{"formula": "perovskite SrHfO3 with 2 Y for Hf and 1 O vacancy in 8 formula units", "case": "lowest arrangement found, stress-free, space group Pm, pseudocubic axes a ≤ b ≤ c", "xc": "PBEsol on r²SCAN+rVV10 geometries", "remark": "this method missed its lab check", "optical dielectric constant along the a axis": 4.36, "high-frequency relative permittivity ε∞ in the b direction": 4.32, "ε^∞_cc": 4.32}
{"formula": "amorphous In-Ga-Zn oxide (In:Ga:Zn = 1:1:4)", "case": "Ga atom (bonded to 4 O at 1.82 to 1.88 Å) (the higher in coupling of 2 such), defect-free, quenched sample 4", "xc": "LAK on r²SCAN geometries", "remark": "such values missed their lab check; a learned potential made the glass", "C_Q (e²qQ/h) of ⁷¹Ga [MHz]": 13.2}